Calculated properties

monoclinic ZnSn₃Mg₂O₆ [Pm], neutral magnesium vacancy defect (site 2 of 2), relative to the pure elements, supercell of 24 atoms / rev-vdW-DF2 / E_form 5.56 eV
tetragonal AlFe₂Hf [P4/mmm] / r²SCAN / lattice parameter a 4.198 Å / unit-cell edge length c 3.050 Å
rhombohedral SnZrNi₂O₆ [R3] / AM05 (remark: not the ground state) / maximum site-projected spin moment 1.534 Bohr magnetons
RuPtP [F-43m], (110) surface, 3.9 Å film / HSE06 / WF 5.17 eV
hexagonal ZrPo [P6₃/mmc], (10-10)-oriented surface, 9.8 Å thick film / BLYP / WF 3.23 eV
monoclinic AlCu₅Ni₂Pt₂ [C2], (100)-oriented surface, 4.2 Å thick film / PBEsol / surface formation energy 1.76 J/m^2
monoclinic Ni₅Pt₄FeMn₃ [Cm] / r²SCAN (remark: not the ground state) / formation energy from the elements -0.31 eV/atom
Mg3Ag2Ga9 [C2/m] / N12 (remark: doubtful: it includes the strain energy of another functional's geometry) / formation energy from the elements -0.13 eV/atom